unsupported 6-cation-layer HfO<sub>2</sub> (001) slab cleaved from the antipolar Pbca phase, Miller indices referred to a 10.0 × 5.2 × 5.0 Å cell, clean surface by r2SCAN+rVV10 (remark: the same calculation in HSE06 missed its lab check; the k-mesh can miss a band edge) → ionisation energy I from bulk E<sub>v</sub> (mean of top and bottom faces) 7.88 eV
a free-standing (010) film of 6 cation layers cut from monoclinic (P21/c) Hf0.5Zr0.5O2, Hf and Zr in alternate planes, with 2 × (O replaced by 2 F) on each face per 27 Å² cell by HSE06 on r2SCAN+rVV10 geometries (remark: not checked against measurements; the k-mesh can miss a band edge) → average ionization potential of the two surfaces 9.98 eV, E<sub>ea</sub> averaged over the two sides 4.44 eV, calculated energy gap (counting any surface states) 5.53 eV
a free-standing (111) film of 5 cation layers cut from cubic P-43m ZrO2, at +1.5% biaxial strain, bare, held to its symmetry by r2SCAN+rVV10 (remark: not checked against measurements; keeps its phase only while its symmetry is held; the k-mesh can miss a band edge) → IE (higher-E<sub>vac</sub> face) 6.84 eV, ionization energy of the surface with the lower vacuum level 6.75 eV, electron affinity (E<sub>vac</sub> − E<sub>C</sub>), higher-E<sub>vac</sub> face 2.83 eV, χ (surface with lower E<sub>vac</sub>) 2.75 eV, calculated energy gap (counting any surface states) 4.00 eV